Relaxed structures from a DFT study of these cases:
- tricarbonyl(trimethylenemethane)ruthenium adsorbed on a full inhibitor layer of phenol (bound by phenol → C6H5O* + H*; 1.7 per nm²) on amorphous Si3N4 with 4.3 NH2 and 4.3 NH per nm²
- the reaction N-H* + Ru(tmm)(CO)3 → N-Ru(CO)3(tmm·H)* (Ru(tmm)(CO)3 = tricarbonyl(trimethylenemethane)ruthenium) at a full inhibitor layer of phenol (bound by phenol → C6H5O* + H*; 1.7 per nm²) on amorphous Si3N4 with 4.3 NH2 and 4.3 NH per nm²
- the reaction Ru(tmm)(CO)3 → Ru(tmm)(CO)2* + CO (Ru(tmm)(CO)3 = tricarbonyl(trimethylenemethane)ruthenium) at a full inhibitor layer of phenol (bound by phenol → C6H5O* + H*; 1.7 per nm²) on amorphous Si3N4 with 4.3 NH2 and 4.3 NH per nm²
- the reaction [C6H5O]* + Ru(tmm)(CO)3 → [C6H5O]Ru(tmm)(CO)2* + CO (Ru(tmm)(CO)3 = tricarbonyl(trimethylenemethane)ruthenium) at a full inhibitor layer of phenol (bound by phenol → C6H5O* + H*; 1.7 per nm²) on amorphous Si3N4 with 4.3 NH2 and 4.3 NH per nm²
- tricarbonyl(trimethylenemethane)ruthenium adsorbed on a full inhibitor layer of phenol (bound by phenol → C6H5O* + H*; 1.7 per nm²), less one molecule per cell, on amorphous Si3N4 with 4.3 NH2 and 4.3 NH per nm²
- the reaction N-H* + Ru(tmm)(CO)3 → N-Ru(CO)3(tmm·H)* (Ru(tmm)(CO)3 = tricarbonyl(trimethylenemethane)ruthenium) at a full inhibitor layer of phenol (bound by phenol → C6H5O* + H*; 1.7 per nm²), less one molecule per cell, on amorphous Si3N4 with 4.3 NH2 and 4.3 NH per nm²
- the reaction Ru(tmm)(CO)3 → Ru(tmm)(CO)2* + CO (Ru(tmm)(CO)3 = tricarbonyl(trimethylenemethane)ruthenium) at a full inhibitor layer of phenol (bound by phenol → C6H5O* + H*; 1.7 per nm²), less one molecule per cell, on amorphous Si3N4 with 4.3 NH2 and 4.3 NH per nm²
- the reaction [C6H5O]* + Ru(tmm)(CO)3 → [C6H5O]Ru(tmm)(CO)2* + CO (Ru(tmm)(CO)3 = tricarbonyl(trimethylenemethane)ruthenium) at a full inhibitor layer of phenol (bound by phenol → C6H5O* + H*; 1.7 per nm²), less one molecule per cell, on amorphous Si3N4 with 4.3 NH2 and 4.3 NH per nm²

They can include metastable forms and reference structures, such as a clean host or a free molecule. Learned potentials proposed many of the starting structures, and made any amorphous part.

A slab (C19H46N46O5RuSi31), relaxed in r2SCAN+rVV10 with the first 39 atoms held:
148
Lattice="10.7284 0 0 0.5929 10.8538 0 0 0 27.5" pbc="T T F"
H 2.188 4.547 6
H 5.754 2.33 6.18
H 10.494 4.261 6.169
H 3.997 7.335 6.398
H 6.981 8.052 6.417
H 3.483 2.948 6.589
H 6.258 10.457 6.727
H 5.228 4.859 6.786
Si 1.007 4.577 6.898
H 1.956 8.568 7.009
H 10.335 1.802 7.178
N 3.734 6.919 7.282
Si 5.192 1.868 7.478
N 3.711 2.662 7.536
N 8.811 6.255 7.483
H 2.967 10.382 7.474
N 5.474 0.144 7.553
H 8.732 0.884 7.605
H 11.187 8.916 7.608
N 0.959 6.191 7.706
Si 7.428 7.49 7.714
N 8.138 0.096 7.828
Si 4.791 5.75 7.882
Si 2.231 7.385 7.867
N 10.335 8.554 8.019
N 1.193 3.546 8.275
Si 10.277 6.88 8.401
N 3.258 10.443 8.433
Si 10.619 2.415 8.501
N 6.178 6.616 8.522
Si 6.697 0.455 8.707
N 6.376 2.136 8.839
Si 2.889 3.427 8.774
Si 9.291 9.658 8.783
Si 8.696 4.95 8.914
N 7.897 8.588 8.904
N 9.094 3.269 8.985
N 3.942 4.813 9.137
N 2.371 7.853 9.543
Si 2.233 0.786 9.623
N 0.52 1.171 9.565
Si 3.47 9.245 9.622
Si 7.532 3.031 9.792
N 9.806 5.952 9.776
N 7.267 4.743 9.881
N 3.064 2.24 10.022
N 4.944 8.591 10.021
Si 6.601 8.913 10.02
Si 6.419 6.195 10.216
N 7.007 10.532 10.326
N 9.53 10.688 10.276
Si 3.96 4.986 10.847
N 3.326 10.516 10.821
Si 10.435 0.344 10.862
Si 1.994 6.995 11.098
N 6.946 7.624 11.15
N 2.338 5.264 11.281
N 5.028 6.197 11.259
N 0.862 9.664 11.296
N 8.085 2.565 11.351
Si 10.064 5.737 11.433
H 1.861 9.648 11.42
Si 8.331 10.403 11.463
N 4.625 3.655 11.648
Si 4.722 7.866 11.637
Si 3.596 2.339 11.694
N 0.413 7.026 11.728
N 10.591 4.124 11.804
H 7.35 2.376 12.018
N 3.005 7.901 12.188
N 9.029 8.911 12.2
N 10.456 1.298 12.331
Si 9.552 2.793 12.275
Si 10.705 8.603 12.274
N 4.467 1.075 12.442
Si 1.484 4.191 12.416
Si 4.102 10.535 12.359
H 5.214 3.815 12.458
N 8.759 6.072 12.5
Si 7.983 7.601 12.516
N 2.163 2.591 12.656
N 5.064 9.163 12.727
H 8.168 5.305 12.794
N 7.187 0.303 12.897
Si 1.177 1.277 13.394
H 5.857 9.163 13.365
N 2.726 10.614 13.419
Si 5.787 1.067 13.518
Si 2.444 8.89 13.607
H 7.802 0.059 13.666
H 3.883 6.224 13.726
N 0.745 8.718 13.827
N 9.014 3.116 13.898
N 1.482 4.904 13.995
H 1.216 5.884 14.008
N 7.227 7.888 14.017
N 6.222 2.618 14.064
H 7.245 2.792 14.109
H 9.113 4.105 14.104
H 9.702 2.654 14.51
H 5.594 4.669 14.502
H 2.354 4.813 14.502
H 6.637 7.211 14.478
H 0.464 8.047 14.532
C 4.351 6.375 14.688
H 7.745 8.433 14.687
O 5.349 0.149 14.853
H 5.79 2.903 14.931
N 0.693 1.825 14.951
O 3.08 8.377 15.046
C 5.309 5.484 15.15
H 1.36 2.524 15.262
O 9.215 9.863 15.375
C 4.012 7.49 15.451
H 3.836 2.209 15.552
H 0.233 4.208 15.689
C 10.042 10.58 15.713
C 5.175 0.623 16.109
H 9.35 4.782 16.131
C 4.379 1.742 16.369
H 8.106 2.788 16.431
C 5.92 5.661 16.386
C 10.276 4.367 16.528
Ru 10.545 0.932 16.706
H 6.661 4.954 16.743
C 4.635 7.686 16.686
H 6.995 9.942 16.948
C 2.047 10.851 16.906
C 5.572 6.771 17.149
C 8.8 2.446 17.191
H 10.734 5.114 17.18
O 3.012 10.326 17.203
C 6.404 10.824 17.165
C 10.012 3.136 17.336
H 4.388 8.561 17.267
C 4.269 2.228 17.666
H 3.678 3.117 17.851
H 8.347 1.893 18.002
H 1.3 3.102 18.048
C 0.343 2.598 18.123
H 6.04 6.938 18.113
C 9.893 0.072 18.249
C 5.674 0.45 18.461
C 4.916 1.589 18.718
H 0.143 2.188 19.105
O 10.126 10.358 19.178
H 6.767 10.789 19.274
H 4.828 1.971 19.727

A slab (C12H40N46O2Si31), relaxed in r2SCAN+rVV10 with the first 39 atoms held:
131
Lattice="10.7284 0 0 0.5929 10.8538 0 0 0 27.5" pbc="T T F"
H 2.188 4.547 6
H 5.754 2.33 6.18
H 10.494 4.261 6.169
H 3.997 7.335 6.398
H 6.981 8.052 6.417
H 3.483 2.948 6.589
H 6.258 10.457 6.727
H 5.228 4.859 6.786
Si 1.007 4.577 6.898
H 1.956 8.568 7.009
H 10.335 1.802 7.178
N 3.734 6.919 7.282
Si 5.192 1.868 7.478
N 3.711 2.662 7.536
N 8.811 6.255 7.483
H 2.967 10.382 7.474
N 5.474 0.144 7.553
H 8.732 0.884 7.605
H 11.187 8.916 7.608
N 0.959 6.191 7.706
Si 7.428 7.49 7.714
N 8.138 0.096 7.828
Si 4.791 5.75 7.882
Si 2.231 7.385 7.867
N 10.335 8.554 8.019
N 1.193 3.546 8.275
Si 10.277 6.88 8.401
N 3.258 10.443 8.433
Si 10.619 2.415 8.501
N 6.178 6.616 8.522
Si 6.697 0.455 8.707
N 6.376 2.136 8.839
Si 2.889 3.427 8.774
Si 9.291 9.658 8.783
Si 8.696 4.95 8.914
N 7.897 8.588 8.904
N 9.094 3.269 8.985
N 3.942 4.813 9.137
N 2.371 7.853 9.543
N 0.531 1.163 9.535
Si 2.241 0.785 9.613
Si 3.478 9.243 9.619
Si 7.532 3.03 9.798
N 9.79 5.964 9.786
N 7.258 4.737 9.863
N 3.071 2.234 10.01
N 4.951 8.592 10.031
Si 6.609 8.913 10.026
Si 6.423 6.191 10.224
N 7.006 10.538 10.335
N 9.522 10.719 10.264
Si 10.439 0.346 10.824
Si 3.954 4.993 10.848
N 3.338 10.521 10.813
Si 1.999 7.005 11.113
N 6.951 7.625 11.152
N 2.338 5.272 11.313
N 5.027 6.197 11.264
N 0.854 9.665 11.261
N 8.053 2.586 11.385
Si 10.053 5.753 11.441
H 1.853 9.637 11.392
Si 8.335 10.441 11.467
N 4.623 3.657 11.626
Si 3.606 2.339 11.674
N 0.414 7.039 11.727
Si 4.733 7.862 11.65
N 10.579 4.15 11.848
H 7.298 2.743 12.051
N 3.014 7.91 12.204
N 9.01 8.935 12.176
N 10.467 1.321 12.263
Si 9.543 2.803 12.279
Si 10.685 8.621 12.257
Si 4.122 10.534 12.345
N 4.481 1.081 12.446
H 5.243 3.814 12.414
Si 1.482 4.191 12.433
N 8.705 6.057 12.465
Si 7.987 7.603 12.523
N 2.164 2.587 12.623
N 5.074 9.157 12.751
N 7.215 0.317 12.934
H 5.944 9.279 13.245
Si 1.189 1.241 13.294
H 8.698 5.537 13.333
N 2.74 10.611 13.384
Si 5.826 1.143 13.498
Si 2.412 8.899 13.605
H 7.801 0.009 13.703
N 0.71 8.775 13.803
N 6.167 2.764 13.917
N 9.073 3.102 13.935
H 7.136 3.027 14.129
N 1.423 4.796 14.063
N 7.365 7.822 14.09
H 1.191 5.779 14.16
H 4.008 6.075 14.226
H 9.67 3.805 14.36
H 9.172 2.272 14.512
H 6.661 7.242 14.521
H 5.518 3.196 14.56
H 2.238 4.605 14.633
H 11.121 8.196 14.569
H 7.441 8.709 14.563
O 5.497 0.271 14.891
N 0.721 1.542 14.922
H 3.483 2.001 15.055
C 4.428 6.468 15.145
O 2.98 8.383 15.053
H 0.676 2.508 15.216
H 5.761 4.821 15.484
H 1.249 1.005 15.596
C 3.99 7.703 15.628
C 5.404 5.773 15.854
C 4.976 0.8 16.032
C 3.924 1.716 16.005
C 4.544 8.234 16.792
C 5.954 6.292 17.02
H 4.191 9.196 17.141
C 3.43 2.235 17.197
H 2.617 2.952 17.167
C 5.52 0.404 17.252
H 6.926 10.542 17.252
C 5.522 7.53 17.48
H 6.714 5.737 17.555
C 5.012 0.922 18.436
C 3.967 1.841 18.416
H 5.942 7.952 18.386
H 3.576 2.244 19.341
H 5.441 0.61 19.381

A slab (C19H46N46O5RuSi31), relaxed in r2SCAN+rVV10 with the first 39 atoms held:
148
Lattice="10.7284 0 0 0.5929 10.8538 0 0 0 27.5" pbc="T T F"
H 2.188 4.547 6
H 5.754 2.33 6.18
H 10.494 4.261 6.169
H 3.997 7.335 6.398
H 6.981 8.052 6.417
H 3.483 2.948 6.589
H 6.258 10.457 6.727
H 5.228 4.859 6.786
Si 1.007 4.577 6.898
H 1.956 8.568 7.009
H 10.335 1.802 7.178
N 3.734 6.919 7.282
Si 5.192 1.868 7.478
N 3.711 2.662 7.536
N 8.811 6.255 7.483
H 2.967 10.382 7.474
N 5.474 0.144 7.553
H 8.732 0.884 7.605
H 11.187 8.916 7.608
N 0.959 6.191 7.706
Si 7.428 7.49 7.714
N 8.138 0.096 7.828
Si 4.791 5.75 7.882
Si 2.231 7.385 7.867
N 10.335 8.554 8.019
N 1.193 3.546 8.275
Si 10.277 6.88 8.401
N 3.258 10.443 8.433
Si 10.619 2.415 8.501
N 6.178 6.616 8.522
Si 6.697 0.455 8.707
N 6.376 2.136 8.839
Si 2.889 3.427 8.774
Si 9.291 9.658 8.783
Si 8.696 4.95 8.914
N 7.897 8.588 8.904
N 9.094 3.269 8.985
N 3.942 4.813 9.137
N 2.371 7.853 9.543
N 0.532 1.163 9.533
Si 2.243 0.784 9.615
Si 3.48 9.243 9.62
Si 7.534 3.028 9.797
N 9.792 5.96 9.782
N 7.261 4.736 9.87
N 3.068 2.235 10.01
N 4.952 8.591 10.037
Si 6.61 8.914 10.03
Si 6.423 6.19 10.221
N 7.007 10.538 10.337
N 9.519 10.715 10.268
Si 10.439 0.346 10.817
N 3.346 10.521 10.818
Si 3.956 4.991 10.85
Si 2.003 6.994 11.106
N 6.958 7.618 11.146
N 0.862 9.665 11.237
N 2.34 5.264 11.319
N 5.029 6.197 11.264
N 8.06 2.573 11.38
Si 10.062 5.743 11.436
H 1.859 9.642 11.378
Si 8.332 10.445 11.478
N 4.622 3.655 11.622
Si 3.606 2.338 11.673
N 0.417 7.034 11.706
Si 4.727 7.859 11.654
N 10.583 4.138 11.827
H 7.307 2.717 12.05
N 3.015 7.897 12.201
Si 10.691 8.618 12.222
N 9.015 8.933 12.18
N 10.473 1.31 12.263
Si 9.553 2.793 12.268
N 4.486 1.089 12.45
H 5.27 3.801 12.389
Si 1.48 4.181 12.434
Si 4.139 10.534 12.351
N 8.744 6.075 12.483
Si 7.988 7.602 12.512
N 2.163 2.577 12.626
N 5.075 9.155 12.753
N 7.212 0.317 12.949
H 8.569 5.437 13.247
Si 1.192 1.231 13.301
H 5.905 9.184 13.342
N 2.749 10.599 13.392
Si 5.833 1.17 13.501
Si 2.413 8.889 13.583
H 8.334 10.792 13.728
N 0.717 8.754 13.765
N 6.199 2.805 13.859
N 9.095 3.114 13.922
N 7.25 7.88 14.022
H 7.166 3.058 14.088
N 1.39 4.753 14.071
H 1.149 5.723 14.24
H 9.718 3.799 14.342
H 0.455 8.043 14.44
H 9.156 2.281 14.501
H 5.548 3.293 14.458
H 6.632 7.218 14.47
H 3.773 5.864 14.596
H 2.146 4.489 14.689
H 7.745 8.417 14.718
O 5.48 0.376 14.929
N 0.721 1.513 14.929
H 3.463 2.099 15.029
O 2.88 8.289 15.073
H 0.638 2.469 15.245
C 4.369 6.423 15.308
H 9.774 7.06 15.294
H 9.944 9.663 15.445
H 1.232 0.968 15.611
C 4.046 7.751 15.568
H 5.663 4.79 15.845
C 5.025 1.023 16.041
C 3.965 1.928 15.977
C 5.43 5.838 15.996
C 10.04 7.076 16.347
C 4.815 8.51 16.441
C 10.034 9.528 16.516
H 4.555 9.547 16.611
H 9.943 6.119 16.848
C 6.182 6.577 16.902
Ru 1.139 8.251 17.026
C 3.555 2.592 17.128
H 2.74 3.306 17.075
O 7.948 3.629 17.058
C 5.881 7.92 17.104
C 9.799 8.259 17.112
H 9.95 10.419 17.126
C 8.333 2.579 17.199
H 6.468 0.06 17.288
C 5.645 0.765 17.261
H 7.001 6.113 17.435
C 2.118 6.804 17.726
H 6.47 8.51 17.797
C 2.11 9.611 17.893
C 4.18 2.35 18.345
O 2.593 5.904 18.266
C 5.216 1.426 18.406
C 10.301 8.162 18.464
O 2.609 10.452 18.497
H 10.226 7.21 18.978
H 10.241 9.037 19.101
H 3.855 2.872 19.235
H 5.704 1.221 19.352

A slab (C18H46N46O4RuSi31), relaxed in r2SCAN+rVV10 with the first 39 atoms held:
146
Lattice="10.7284 0 0 0.5929 10.8538 0 0 0 27.5" pbc="T T F"
H 2.188 4.547 6
H 5.754 2.33 6.18
H 10.494 4.261 6.169
H 3.997 7.335 6.398
H 6.981 8.052 6.417
H 3.483 2.948 6.589
H 6.258 10.457 6.727
H 5.228 4.859 6.786
Si 1.007 4.577 6.898
H 1.956 8.568 7.009
H 10.335 1.802 7.178
N 3.734 6.919 7.282
Si 5.192 1.868 7.478
N 3.711 2.662 7.536
N 8.811 6.255 7.483
H 2.967 10.382 7.474
N 5.474 0.144 7.553
H 8.732 0.884 7.605
H 11.187 8.916 7.608
N 0.959 6.191 7.706
Si 7.428 7.49 7.714
N 8.138 0.096 7.828
Si 4.791 5.75 7.882
Si 2.231 7.385 7.867
N 10.335 8.554 8.019
N 1.193 3.546 8.275
Si 10.277 6.88 8.401
N 3.258 10.443 8.433
Si 10.619 2.415 8.501
N 6.178 6.616 8.522
Si 6.697 0.455 8.707
N 6.376 2.136 8.839
Si 2.889 3.427 8.774
Si 9.291 9.658 8.783
Si 8.696 4.95 8.914
N 7.897 8.588 8.904
N 9.094 3.269 8.985
N 3.942 4.813 9.137
N 2.371 7.853 9.543
N 0.531 1.163 9.534
Si 2.242 0.784 9.615
Si 3.48 9.243 9.62
Si 7.534 3.028 9.798
N 9.793 5.96 9.782
N 7.26 4.736 9.87
N 3.068 2.234 10.009
N 4.952 8.591 10.037
Si 6.61 8.914 10.029
Si 6.423 6.19 10.22
N 7.008 10.538 10.337
N 9.519 10.715 10.268
Si 10.438 0.347 10.818
Si 3.955 4.991 10.85
N 3.346 10.521 10.817
Si 2.002 6.995 11.106
N 6.958 7.618 11.146
N 0.862 9.666 11.24
N 2.339 5.264 11.318
N 5.029 6.197 11.263
N 8.059 2.575 11.382
Si 10.063 5.743 11.436
H 1.859 9.643 11.379
Si 8.333 10.444 11.477
N 4.619 3.655 11.622
Si 3.605 2.337 11.673
N 0.417 7.034 11.708
Si 4.728 7.859 11.654
N 10.583 4.137 11.827
H 7.305 2.723 12.05
N 3.016 7.896 12.201
Si 10.692 8.618 12.225
N 9.016 8.932 12.181
N 10.469 1.311 12.265
Si 9.55 2.795 12.271
N 4.487 1.089 12.449
H 5.274 3.799 12.383
Si 1.479 4.179 12.433
Si 4.139 10.534 12.351
N 8.744 6.074 12.481
Si 7.989 7.601 12.51
N 2.161 2.575 12.625
N 5.076 9.155 12.754
N 7.213 0.317 12.948
H 8.567 5.433 13.243
Si 1.189 1.229 13.3
H 5.907 9.186 13.339
N 2.75 10.599 13.392
Si 5.835 1.172 13.498
Si 2.415 8.89 13.585
H 8.334 10.791 13.727
N 6.196 2.811 13.846
N 0.72 8.754 13.768
N 9.095 3.129 13.924
N 7.25 7.877 14.02
H 7.157 3.067 14.091
N 1.392 4.751 14.071
H 1.162 5.722 14.244
H 9.731 3.804 14.342
H 5.535 3.299 14.434
H 0.459 8.045 14.446
H 9.123 2.303 14.515
H 6.631 7.213 14.464
H 3.747 5.853 14.606
H 2.136 4.468 14.693
H 7.744 8.412 14.718
O 5.49 0.385 14.931
N 0.717 1.5 14.93
H 3.441 2.067 15.006
O 2.891 8.291 15.075
H 0.602 2.453 15.245
C 4.36 6.409 15.306
H 9.793 7.084 15.303
H 9.996 9.686 15.496
H 1.255 0.978 15.607
C 4.059 7.744 15.558
H 5.625 4.758 15.852
C 5.026 1.043 16.034
C 3.945 1.921 15.957
C 5.416 5.812 15.991
C 10.071 7.08 16.354
C 4.848 8.499 16.417
H 4.608 9.541 16.579
C 10.098 9.528 16.563
H 9.971 6.116 16.84
C 6.186 6.547 16.884
H 2.687 3.288 17.034
Ru 1.189 8.225 17.037
C 3.52 2.595 17.097
C 5.911 7.897 17.076
C 9.851 8.253 17.141
H 10.03 10.407 17.193
H 6.498 0.141 17.293
C 5.659 0.826 17.256
H 7 6.073 17.419
C 2.156 6.76 17.718
H 6.517 8.485 17.756
C 2.181 9.559 17.921
C 4.155 2.391 18.315
O 2.624 5.852 18.25
C 5.217 1.498 18.389
C 10.363 8.127 18.487
O 2.693 10.383 18.538
H 10.282 7.167 18.985
H 10.317 8.991 19.14
H 3.82 2.921 19.197
H 5.713 1.324 19.337

A slab (C13H40N46O4RuSi31), relaxed in r2SCAN+rVV10 with the first 39 atoms held:
135
Lattice="10.7284 0 0 0.5929 10.8538 0 0 0 27.5" pbc="T T F"
H 2.188 4.547 6
H 5.754 2.33 6.18
H 10.494 4.261 6.169
H 3.997 7.335 6.398
H 6.981 8.052 6.417
H 3.483 2.948 6.589
H 6.258 10.457 6.727
H 5.228 4.859 6.786
Si 1.007 4.577 6.898
H 1.956 8.568 7.009
H 10.335 1.802 7.178
N 3.734 6.919 7.282
Si 5.192 1.868 7.478
N 3.711 2.662 7.536
N 8.811 6.255 7.483
H 2.967 10.382 7.474
N 5.474 0.144 7.553
H 8.732 0.884 7.605
H 11.187 8.916 7.608
N 0.959 6.191 7.706
Si 7.428 7.49 7.714
N 8.138 0.096 7.828
Si 4.791 5.75 7.882
Si 2.231 7.385 7.867
N 10.335 8.554 8.019
N 1.193 3.546 8.275
Si 10.277 6.88 8.401
N 3.258 10.443 8.433
Si 10.619 2.415 8.501
N 6.178 6.616 8.522
Si 6.697 0.455 8.707
N 6.376 2.136 8.839
Si 2.889 3.427 8.774
Si 9.291 9.658 8.783
Si 8.696 4.95 8.914
N 7.897 8.588 8.904
N 9.094 3.269 8.985
N 3.942 4.813 9.137
N 2.371 7.853 9.543
Si 2.239 0.789 9.619
N 0.521 1.13 9.56
Si 3.471 9.255 9.632
Si 7.534 3.03 9.791
N 9.792 5.959 9.779
N 7.258 4.732 9.867
N 3.072 2.245 10.011
N 4.959 8.615 10.026
Si 6.626 8.909 10.04
Si 6.426 6.192 10.213
N 7.047 10.539 10.342
N 9.602 10.568 10.325
Si 3.95 5.043 10.841
N 3.353 10.536 10.82
Si 10.508 0.259 10.909
Si 1.955 7.039 11.093
N 7.033 7.581 11.087
N 2.331 5.323 11.3
N 5.025 6.245 11.264
N 8.09 2.548 11.351
Si 10.026 5.737 11.433
Si 8.345 10.417 11.506
N 4.653 3.713 11.6
Si 4.675 7.901 11.628
N 0.909 9.649 11.606
Si 3.635 2.399 11.659
N 11.092 7.039 11.729
N 10.582 4.144 11.802
H 7.342 2.607 12.034
N 2.995 7.958 12.156
N 10.535 1.342 12.283
Si 9.573 2.792 12.251
N 8.904 8.911 12.338
Si 4.208 10.597 12.316
N 4.532 1.155 12.422
H 5.25 3.873 12.404
Si 1.475 4.249 12.407
Si 10.561 8.554 12.38
N 8.7 6.025 12.488
Si 7.9 7.53 12.543
N 2.211 2.686 12.615
N 5.195 9.225 12.618
N 7.273 0.397 12.945
Si 2.037 9.286 12.866
Si 1.265 1.365 13.305
H 8.612 5.401 13.277
N 2.821 10.727 13.38
Si 5.853 1.173 13.507
H 5.617 9.091 13.527
H 7.786 0.001 13.726
N 9.088 3.124 13.898
N 0.744 8.729 13.868
N 6.163 2.785 13.985
N 1.337 4.863 14.025
H 1.08 5.842 14.086
N 7.108 7.631 14.06
H 7.129 3.071 14.167
H 9.699 3.815 14.325
H 9.14 2.302 14.491
H 4.546 5.619 14.538
H 6.714 6.837 14.539
H 5.518 3.226 14.627
H 2.147 4.712 14.61
H 0.81 8.042 14.604
H 7.384 8.354 14.708
O 5.443 0.226 14.827
N 0.841 1.673 14.942
H 4.243 7.39 14.893
H 0.716 2.645 15.195
C 4.261 6.373 15.267
H 1.471 1.239 15.602
H 3.719 10.38 15.728
C 4.937 0.616 16.031
H 3.851 3.885 16.205
C 3.373 6.011 16.329
C 3.688 0.137 16.425
H 6.663 1.758 16.592
O 7.581 4.374 16.565
C 6.693 5.045 16.835
C 5.68 1.418 16.895
C 3.56 4.697 16.864
H 3.119 8.07 16.967
Ru 5.209 6.154 17.296
C 3.14 7.038 17.295
C 6.197 7.795 17.308
O 6.792 8.771 17.293
C 3.185 0.473 17.676
H 2.998 4.399 17.741
H 2.213 0.096 17.978
C 5.162 1.753 18.141
H 2.566 6.803 18.182
C 3.914 1.286 18.538
H 5.747 2.374 18.81
C 5.302 5.817 19.177
H 3.519 1.545 19.512
O 5.316 5.589 20.297

A slab (C13H40N46O4RuSi31), relaxed in r2SCAN+rVV10 with the first 39 atoms held:
135
Lattice="10.7284 0 0 0.5929 10.8538 0 0 0 27.5" pbc="T T F"
H 2.188 4.547 6
H 5.754 2.33 6.18
H 10.494 4.261 6.169
H 3.997 7.335 6.398
H 6.981 8.052 6.417
H 3.483 2.948 6.589
H 6.258 10.457 6.727
H 5.228 4.859 6.786
Si 1.007 4.577 6.898
H 1.956 8.568 7.009
H 10.335 1.802 7.178
N 3.734 6.919 7.282
Si 5.192 1.868 7.478
N 3.711 2.662 7.536
N 8.811 6.255 7.483
H 2.967 10.382 7.474
N 5.474 0.144 7.553
H 8.732 0.884 7.605
H 11.187 8.916 7.608
N 0.959 6.191 7.706
Si 7.428 7.49 7.714
N 8.138 0.096 7.828
Si 4.791 5.75 7.882
Si 2.231 7.385 7.867
N 10.335 8.554 8.019
N 1.193 3.546 8.275
Si 10.277 6.88 8.401
N 3.258 10.443 8.433
Si 10.619 2.415 8.501
N 6.178 6.616 8.522
Si 6.697 0.455 8.707
N 6.376 2.136 8.839
Si 2.889 3.427 8.774
Si 9.291 9.658 8.783
Si 8.696 4.95 8.914
N 7.897 8.588 8.904
N 9.094 3.269 8.985
N 3.942 4.813 9.137
N 2.371 7.853 9.543
Si 2.237 0.791 9.617
N 0.52 1.132 9.558
Si 3.466 9.256 9.634
Si 7.535 3.031 9.793
N 9.795 5.953 9.783
N 7.257 4.733 9.866
N 3.07 2.246 10.014
N 4.956 8.628 10.046
Si 6.625 8.905 10.038
Si 6.423 6.192 10.212
N 7.042 10.537 10.337
N 9.599 10.571 10.322
Si 3.949 5.04 10.841
N 3.342 10.539 10.819
Si 10.505 0.263 10.905
Si 1.955 7.037 11.094
N 7.03 7.578 11.082
N 2.329 5.32 11.299
N 5.018 6.246 11.253
N 8.1 2.565 11.353
Si 10.025 5.745 11.444
Si 8.34 10.413 11.499
N 4.655 3.712 11.607
Si 4.671 7.895 11.637
N 0.907 9.652 11.598
Si 3.637 2.397 11.661
N 11.09 7.046 11.722
N 10.585 4.156 11.841
H 7.351 2.565 12.036
N 2.99 7.954 12.164
N 10.536 1.344 12.281
Si 9.576 2.796 12.264
N 8.892 8.907 12.324
Si 4.203 10.591 12.307
N 4.528 1.146 12.416
H 5.228 3.891 12.424
Si 1.486 4.254 12.424
Si 10.55 8.559 12.367
N 8.713 6.044 12.514
Si 7.877 7.532 12.549
N 2.217 2.683 12.628
N 5.204 9.218 12.638
N 7.279 0.412 12.92
Si 2.029 9.286 12.864
H 8.546 5.353 13.232
Si 1.262 1.357 13.302
N 2.825 10.72 13.385
Si 5.849 1.142 13.504
H 5.303 9.035 13.628
H 7.824 0.064 13.702
N 9.084 3.115 13.913
N 0.725 8.742 13.855
N 6.166 2.729 14.042
N 1.398 4.877 14.046
H 1.027 5.818 14.11
N 7.029 7.543 14.053
H 7.136 3.02 14.178
H 9.683 3.809 14.351
H 9.12 2.289 14.502
H 2.272 4.847 14.557
H 0.78 8.081 14.613
H 7.017 8.418 14.561
H 5.543 3.19 14.687
H 7.234 6.786 14.689
O 5.462 0.132 14.793
N 0.821 1.645 14.941
H 0.702 2.617 15.2
H 3.675 2.069 15.256
H 1.466 1.21 15.586
O 8.662 0.016 15.679
C 4.859 0.42 15.971
O 9.635 6.251 16.017
C 3.951 1.469 16.117
H 2.045 9.757 16.351
C 9.687 10.052 16.351
C 9.909 7.195 16.609
H 2.234 7.946 16.6
H 6.447 9.643 16.934
C 1.825 8.885 16.956
C 5.745 10.459 17.065
C 3.366 1.706 17.357
H 2.663 2.526 17.461
Ru 10.392 8.765 17.585
H 0.527 0.29 18.171
C 5.148 10.699 18.294
C 3.664 0.902 18.45
C 1.583 9.035 18.354
H 1.515 6.894 18.702
C 8.879 8.769 18.748
C 0.906 10.238 18.725
C 1.125 7.853 19.02
H 5.387 10.059 19.135
H 3.201 1.09 19.41
O 7.989 8.777 19.47
H 0.593 10.365 19.755
H 0.822 7.923 20.057
